formula & space group & system & functional & result \\
\hline
Ag$_{2}$Al$_{3}$(001) surface & C2/m & 15.0 Å thick & PBE & mean nearest-neighbour distance 2.693 angstrom; slab thickness between the outermost nuclei 13.28 angstrom; shortest interatomic distance 2.675 angstrom \\
BiVO$_{4}$(100) surface & P4/nbm & 8.4 Å thick & PBEsol & mean nearest-neighbour distance 1.828 angstrom; slab thickness between the outermost nuclei 7.391 angstrom; shortest interatomic distance 1.668 angstrom \\
rhombohedral Sb & R-3m & (0001) surface, 11.1 Å film & PBEsol & mean nearest-neighbour distance 2.923 angstrom; slab thickness between the outermost nuclei 8.917 angstrom; shortest interatomic distance 2.918 angstrom \\
Ti$_{2}$Mo$_{2}$CN(100) surface & Imm2 & 8.4 Å thick & PBE & mean nearest-neighbour distance 2.020 angstrom; slab thickness between the outermost nuclei 6.683 angstrom; shortest interatomic distance 1.951 angstrom \\
Sb4SeTe5 & P2/m & sheet, 2 layers & PBE+D3(BJ) & mean nearest-neighbour distance 2.997 angstrom; geometric thickness (center to center of the outermost atoms) 17.35 angstrom; mean interlayer spacing ⟨d⟩ 9.966 angstrom \\
YAlO$_{3}$(11$\bar{2}$0) surface & R$\bar{3}$c & 10.6 Å thick & PBE & mean nearest-neighbour distance 1.950 angstrom; slab thickness between the outermost nuclei 9.867 angstrom; shortest interatomic distance 1.829 angstrom \\
LaTaO4 & Cmc21 & (010) surface, 15.0 Å film & PBE & mean nearest-neighbour distance 2.035 angstrom; slab thickness between the outermost nuclei 13.20 angstrom; shortest interatomic distance 1.881 angstrom \\
B2NAs & C2/m & (010) surface, 4.0 Å film & PBEsol & mean nearest-neighbour distance 1.541 angstrom; slab thickness between the outermost nuclei 2.767 angstrom; shortest interatomic distance 1.337 angstrom \\
ilmenite-type MgSnO$_{3}$(0001) surface & R$\bar{3}$ & 4.8 Å thick & PBE & mean nearest-neighbour distance 1.953 angstrom; slab thickness between the outermost nuclei 3.142 angstrom; shortest interatomic distance 1.921 angstrom \\
cubic Mg$_{2}$Ge(111) surface & - & 14.8 Å thick & PBE & mean nearest-neighbour distance 2.750 angstrom; slab thickness between the outermost nuclei 12.60 angstrom; shortest interatomic distance 2.703 angstrom \\
SrSnP(100) surface & P4/nmm & 8.6 Å thick & PBEsol & mean nearest-neighbour distance 2.623 angstrom; slab thickness between the outermost nuclei 6.428 angstrom; shortest interatomic distance 2.397 angstrom \\
YBiI6 & R3 & sheet, 1 layer & PBE+D3(BJ) & mean nearest-neighbour distance 3.036 angstrom; geometric thickness (center to center of the outermost atoms) 3.560 angstrom; unit-cell parameter a 7.522 angstrom \\